Simulation summary

Zr6AlSe2 (space group Pnnm)
functional: r²SCAN
V/N: 21 Å^3/atom

orthorhombic Ga5PtV6 (space group Immm)
functional: r²SCAN
V/N: 14 Å^3/atom

orthorhombic AlNi3Ti2 (space group Cmmm)
functional: r²SCAN
V/N: 13 Å^3/atom

monoclinic Ga4Ni2Ca3 (space group C2/m)
functional: r²SCAN
V/N: 20 Å^3/atom

Pb2OsO5 (space group Immm)
functional: r²SCAN
V/N: 14 Å^3/atom

trigonal Hg7K2 (space group P-3m1)
functional: r²SCAN
V/N: 29 Å^3/atom

Y2VB6 (space group P6/mmm)
functional: r²SCAN
V/N: 11 Å^3/atom

rhombohedral TaHTeSe (space group R3m)
functional: r²SCAN+rVV10
V/N: 19 Å^3/atom